Simulation summary

At the one-shot HSE06 on r2SCAN+rVV10 orbitals and geometries level, an isolated GaN(110) slab of 10 cation planes built from the B1 (Fm-3m) phase (bare) (remark: not checked against measurements) shows an energy of the crystal that it was cut from relative to the bulk wurtzite (P63mc) phase of 971.7 meV per cation.